crystal	space group	system	method	remark	result
alpha-Al2O3	R-3c	S on O's site, charge +1, spin 1/2, about C2 symmetry, nucleus: O with 4 Al at 1.83 to 1.98 Å, 2.91 Å from the atom with the most spin, mean of 2 alike	DD-PBE0 on HSE06 geometries	this charge is never the stable one	¹⁷O hyperfine coupling (A$_{xx}$ + A$_{yy}$ + A$_{zz}$)/3 -2.63 MHz; ¹⁷O anisotropic HFCC A$_{aniso}$ (A∥ = A$_{iso}$ + 2A_aniso) -2.17 MHz; net spin within the atom's Voronoi cell 0.011 electrons
Ga-Zn-O in the amorphous phase (Ga:Zn at. ratio 2:1)	-	18 O atoms (those within 4 Å of the defect) at an O vacancy holding two H (charge 0; as two H on metals; the missing O was bonded to 2 Ga and 2 Zn; nearest metals Ga at 2.2 Å, Ga at 2.4 Å, Zn at 2.5 Å, Zn at 2.6 Å and Ga at 3.6 Å)	r2SCAN	not checked against measurements; a learned potential made the glass	mean initial-state O 1s core-level shift (CLS) in binding energy vs. the same atoms without the defect 0.01 eV
diamond (carbon)	-	Al–O defect pair (Al$_{\mathrm{C}}$–O$_{\mathrm{C}}$), charge -2, spin 1/2, about C1 symmetry, nucleus: C with 4 C at 1.48 to 1.56 Å, 1.48 Å from the atom with the most spin	DD-PBE0 on HSE06 geometries	-	carbon-13 contact hyperfine coupling -22.1 MHz; dipolar part of the ¹³C hyperfine interaction, (A∥ − A$_{iso}$)/2 1.62 MHz; net spin within the atom's Voronoi cell 0.004 electrons
In-Zn-O in the amorphous phase (In:Zn at. ratio 1:3)	-	O atom (bonded to 1 In and 2 Zn; 3.19 Å from the defect) at an O vacancy (charge 0; the missing O was bonded to 1 In and 3 Zn; nearest metals Zn at 1.8 Å, Zn at 1.9 Å, In at 2.2 Å, Zn at 2.8 Å and Zn at 3.4 Å)	r2SCAN	not checked against measurements; a learned potential made the glass; with the core hole its sign may differ	initial-state O 1s binding energy relative to the average for oxygen in the defect-free film -0.60 eV; initial-state O 1s core-level shift (CLS) from the same atom's binding energy in the pristine structure 0.14 eV
SiO$_{2}$(101) (α-cristobalite, 4.9 single silanols/nm²)	-	reaction O-SiI3* + H2O → O-SiI2(OH)* + HI (co-reactant's ligand exchange; following O-H* + SiI4 → O-SiI3* + HI; the grafted Si is bonded to one O of the surface), calculated in a cell of 1.63 square nanometers	transition-state theory on HSE06-D3(BJ)//r2SCAN+rVV10	r2SCAN+rVV10 missed its lab check on barriers	base-10 logarithm of the forward reaction rate constant (s⁻¹) from the adsorbed complex at 300 °C 4.2; base-10 logarithm of the forward reaction rate constant (s⁻¹) from the adsorbed complex at 400 °C 5.2
beta-silicon nitride	-	Si–Ti defect pair (Si$_{\mathrm{N}}$–Ti$_{\mathrm{Si}}$), charge +3, spin 1, on the N site with 3 Si at a mean 1.74 Å, about Cs symmetry, nucleus: Si with 4 N at 1.72 to 1.80 Å, 3.67 Å from the atom with the most spin, mean of 2 alike	DD-PBE0 on HSE06 geometries	-	net spin within the atom's Voronoi cell 0.001 electrons
rock-salt MgO with 2 Ti for Mg and 2 Mg vacancies in 16 formula units	-	lowest arrangement found, stress-free, space group C2/m, pseudocubic axes a ≤ b ≤ c, single domain at 0 K and fixed strain	LDA	the same calculation in r2SCAN+rVV10 missed its lab check; r2SCAN+rVV10 misses the rise in permittivity seen in real (Be,Mg)O films	min. principal dielectric constant (static) 10.6; second-largest eigenvalue of the total (electronic + ionic) dielectric tensor 15.5; largest principal zero-frequency dielectric constant 18.9
gas-phase reaction LaCp2(CF3) → LaCp2 + CF3	-	-	a collision-limit estimate on r2SCAN-D4//PBE0-D3(BJ)	not checked against measurements	common logarithm of an upper bound on the high-pressure-limit rate constant in s⁻¹ at 200 °C -15.5; common logarithm of an upper bound on the high-pressure-limit rate constant in s⁻¹ at 300 °C -9.4; common logarithm of an upper bound on the high-pressure-limit rate constant in s⁻¹ at 400 °C -5.2
atomic I coadsorbed with a pre-existing CH$_{3}$O adlayer (7.8 nm⁻²) on Si-terminated NbSi$_{2}$(10$\bar{1}$2)	-	1.53 nm² of surface per periodic cell	RPBE//rev-vdW-DF2	the same calculation in rev-vdW-DF2 missed its lab check on clean surfaces; the surface itself rearranges	surface binding energy of the adsorbate, E$_{b}$ (negative if bound) -0.86 eV; change in adsorption energy relative to the clean surface (positive = weaker binding) 1.39 eV
gaseous Mg(OEt)2	-	name: diethoxomagnesium	binary-encounter-Bethe (BEB) theory on G0W0 levels//ωB97X-D3(BJ)	not checked against measurements	electron energy at which the ionization cross section peaks 75 eV
gaseous Cr(C2Me2)(CO)4⁺	-	cation of: (2-butyne)tetracarbonylchromium	ωB97M-V//ωB97X-D3(BJ)	-	spin multiplicity of the lowest electronic state 2
VN	P-6m2	Sc on V's site	optB86b-vdW on r2SCAN geometries	not checked against measurements	Sc impurity formation energy, referenced to bulk Sc and bulk V 1.03 eV
Ga-Zn-O in the amorphous phase (Ga:Zn at. ratio 5:1)	-	O atom (bonded to 3 Ga; 2.78 Å from the defect) at an O vacancy with one H 2.2 Å away (charge -1; as H on metal; the missing O was bonded to 2 Ga and 1 Zn; the metals nearest to the vacant site are Ga at 1.6 Å, Ga at 1.7 Å, Zn at 2.4 Å, Ga at 3.0 Å and Ga at 3.1 Å)	r2SCAN	not checked against measurements; a learned potential made the glass; metals trap two of the electrons; without the cell's charged background, about 0.2 eV higher per unit of positive charge; with the core hole its sign may differ	initial-state O 1s binding energy relative to the average for oxygen in the defect-free film 0.34 eV; initial-state O 1s core-level shift (CLS) from the same atom's binding energy in the pristine structure -0.06 eV
3C-SiC	F-43m	P on Si's site next to a vacancy of Si, 3C polytype, charge 0, spin 3/2, about Cs symmetry, nucleus: Si with 4 C at 1.84 to 1.90 Å, 1.84 Å from the atom with the most spin	r2SCAN on HSE06 geometries	-	net spin within the atom's Voronoi cell 0.006 electrons
rhenium impurity at the CSL Σ3 (112)[1$\bar{1}$0] symmetric tilt boundary in face-centred cubic copper	-	solute swapped for a Cu atom 2.0 Å from the plane of the boundary, one per 0.63 nm² of boundary area	r2SCAN	this method missed its lab check	E$_{seg}$ vs. substitutional solute in bulk Cu (E$_{seg}$ < 0: segregation favored) 0.03 eV
reaction Hf(CH3O)(MeCp)2(NH2)* → Hf(CH3O)(MeCp)2* + NH2* on Hf/N-terminated HfN(100)	-	-	rev-vdW-DF2	this method missed its lab check	activation energy (E$_{a}$) relative to the adsorbed reactant state 0.79 eV
trigonal divanadium nitride	P$\bar{3}$1m, trigonal	Bi on the N site, lowest-energy inequivalent site, rich limits bounded by the elemental phases or spontaneous vacancy formation, competing compounds not considered	optB86b-vdW on r2SCAN geometries	not checked against measurements	defect formation energy of dissolved Bi, V-rich chemical potentials, bulk Bi reference 7.47 eV; defect formation energy of dissolved Bi, N-rich chemical potentials, bulk Bi reference 10.75 eV
alpha-tin monoxide	-	H–H defect pair (H$_{\mathrm{i}}$–H$_{\mathrm{i}}$), charge +2, C1 symmetry, local vibrational mode: the 6th highest of 6, a bend or wag of H across its bond to O	r2SCAN	the structure may be metastable in r2SCAN	fraction of the mode's kinetic energy on the defect H atom that is closer to its nearest O 0.96; fraction of the mode's kinetic energy on one O atom 0.98 Å from the defect H atom 0.02; vibration angle from the c-axis for the defect H atom that is closer to its nearest O neighbor 68 °
InAs (F-43m) with Hg replacing 3.12% of the In atoms (5.6×10²⁰ cm⁻³)	-	non-SOC calculation, ordered array of charge-neutral dopants, undoped r2SCAN+rVV10 cell parameters	TASK on r2SCAN geometries	not checked against measurements	E$_{VBM}$ − E$_{F}$ of the pure host at equal hole concentration with a homogeneous compensating background charge 0.187 eV
cubic Mo$_{3}$Al	Pm$\bar{3}$n, cubic	Ta diffusion via vacancies, Mo-substitutional, in a pair with V_Mo, rich limits at Δμ$_{i}$ = 0 or zero vacancy formation energy, whichever is reached first, without other compounds	PBEsol on r2SCAN geometries	the same calculation in r2SCAN missed its lab check; an upper bound; diffusion in real samples may be far faster	diffusion activation energy at the equilibrium vacancy concentration under Mo-rich conditions 6.88 eV; diffusion activation energy at the equilibrium vacancy concentration under Al-rich conditions 6.56 eV
gas-phase reaction CrCp2 + NH3 → CrCp(NH2) + CpH	-	-	transition-state theory on CCSD(T)//PBE0-D3(BJ)	not checked against measurements; a ground state's spin is unsure; the program warned about an electronic state; the products need a change of spin; the barrier from the reactants' complex may be much higher	log10 of the effective first-order rate constant in s⁻¹ for 100 Pa of coreactant at 200 °C -17.3; log10 of the effective first-order rate constant in s⁻¹ for 100 Pa of coreactant at 300 °C -13.8; log10 of the effective first-order rate constant in s⁻¹ for 100 Pa of coreactant at 400 °C -11.3
cubic aluminum nitride	F$\bar{4}$3m, cubic	cleavage on the (100) plane, cleaved between atomic layers 1.09 Å apart, one surface N-terminated and the other Al-terminated	r2SCAN	-	largest site magnetic moment with the two halves pulled rigidly apart by 1.05 Å 0.23 Bohr magnetons; largest site magnetic moment with the two halves pulled rigidly apart by 1.4 Å 0.58 Bohr magnetons; largest site magnetic moment with the two halves pulled rigidly apart by 1.9 Å 0.85 Bohr magnetons; largest site magnetic moment with the two halves pulled rigidly apart by 2.6 Å 0.89 Bohr magnetons; largest site magnetic moment with the two halves pulled rigidly apart by 3.6 Å 0.92 Bohr magnetons
In-Zn-O in the amorphous phase (In:Zn at. ratio 1:1)	-	O atom (bonded to 4 In; 2.97 Å from the defect) at interstitial H (charge -1; as a hydroxyl; nearest metals Zn at 2.3 Å, Zn at 2.5 Å, In at 2.8 Å, Zn at 3.3 Å and In at 3.3 Å)	LAK on r2SCAN geometries	such values missed their lab check; a learned potential made the glass; it may ionize in a larger cell; metals trap two of the electrons, and in HSE06 such forms are almost never as stable as charge +1	C_Q(¹⁷O) -2.98 MHz
Ti2AlC	P63/mmc	Au migration by the vacancy mechanism, on Al's site, paired with a vacancy of Al	r2SCAN	-	net atomic charge of Au from Bader analysis, lowest-energy state -1.93 e; μ(Au) in the lowest-energy state 0 Bohr magnetons; relaxation volume in the lowest-energy state 0.1 Å³; shortest Au–Ti interatomic distance in the most stable configuration 2.87 Å; shortest Au–Al interatomic distance in the most stable configuration 3.01 Å
dangling bond of Si3≡Si• type near the Si(001)/HfSiO$_{4}$ interface	-	0.6 Å into the Si from interface 1, the upper (001) face of Si against HfSiO4, total charge 0, reaction: Si• + H2S → Si-SH + H	HSE06	one path at one site in one model; the released atom ends up bonded, not free; an end point may not be fully relaxed; the path dips below its start; not checked against measurements	initial-state energy, E$_{IS}$, with the lone neutral dangling bond and H$_{2}$S in the gas phase as the energy zero 0.65 eV
first-order saddle point on the gas-phase protolysis pathway from Ta(CH$_{3}$O)$_{2}$(NH$_{2}$)$_{3}$ + NH$_{3}$ to Ta(CH$_{3}$O)(NH$_{2}$)$_{4}$ + CH$_{3}$OH	-	singlet reaction channel	ωB97X-D3(BJ)	-	length of the forming H–O bond 1.16 Å; Mayer bond order of the forming H-O bond 0.54
cubic rhodium aluminide	Pm$\bar{3}$m, cubic	Ru diffusion via vacancies, substituting for Rh, as a complex with a vacant Rh site	r2SCAN	-	Bader atomic charge of ruthenium in the transition-state configuration -1.74 e; m_Ru at the TS 0 Bohr magnetons; relaxation volume at the saddle point 1.7 Å³; closest Ru-Al contact in the saddle-point configuration 2.33 Å
hexagonal lanthanum oxide	P$\bar{3}$m1, trigonal	C on the La site, spin magnetic moments of 1 and 2 μB in charge states -2 and -3, respectively, metastable in charge state -3	HISS	it has rearranged away from the named sites; one charge is never the lowest (negative U); the same atoms are lower as another defect; such values missed their lab check	relaxation energy in charge state -2, from the equilibrium geometry of charge state -3 1.09 eV; HR factor, q = -2, starting at the q = -3 geometry 37; accepting-mode phonon energy ħΩ for charge state -2, along the -2/-3 configuration coordinate 24 meV; accepting-mode phonon energy ħΩ for charge state -3, along the -2/-3 configuration coordinate 24 meV
Cl adatom on Al-terminated θ-CuAl$_{2}$(001) with 5.5 Cu per nm² preadsorbed	-	1.46 nm² of surface per periodic cell	rev-vdW-DF2	the layer has a lower arrangement that the search missed	net charge of the adsorbed species by Bader analysis -0.82 e; Δφ on adsorption 0.28 eV; upper end of the adsorbate's harmonic vibrational spectrum 303 1/cm
amorphous In-Ga-Zn oxide (In:Ga:Zn = 1:3:2)	-	Ga atom (with a share of the trapped electrons; neighbours O at 1.87, 2.02 and 2.03 Å; nearest metal Zn at 2.43 Å; 2.48 Å from the defect) at interstitial H (charge -1; as a hydroxyl; nearest metals Ga at 2.5 Å, Zn at 2.5 Å, Zn at 2.6 Å, Ga at 2.7 Å and In at 2.9 Å)	LAK on r2SCAN geometries	such values missed their lab check; a learned potential made the glass; metals trap two of the electrons, and in HSE06 such forms are almost never as stable as charge +1; includes a lasting rearrangement of the glass	nuclear quadrupole coupling constant C_Q of ⁷¹Ga -43.0 MHz; electric-field-gradient (EFG) asymmetry η 0.08
TaN	P-6m2	Mn on N's site	PBEsol on r2SCAN geometries	not checked against measurements	solution energy of Mn relative to bulk Mn and N$_{2}$ 7.97 eV
hydroxylated (001) face of monoclinic-phase ZrO$_{2}$ bearing 7.5 bridging OH groups per square nanometer	-	Cl atom (in Cl2HHfO; bonded to Hf; accepting an H bond from O; one of 2 alike) of the adsorbed product of the step O-HfCl3* + H2O → O-HfCl2(OH)* + HCl (earlier: HfCl4 binds at O-H and loses Cl as HCl), areal coverage of 0.93 per square nanometer	HSE06 ΔSCF on r2SCAN+rVV10 geometries	its lab check passed, but had no case like this; the product may have lower forms	BE(Cl 2p3/2) relative to E$_{vac}$ of the surface prior to adsorption (single-line experimental calibration) 203.29 eV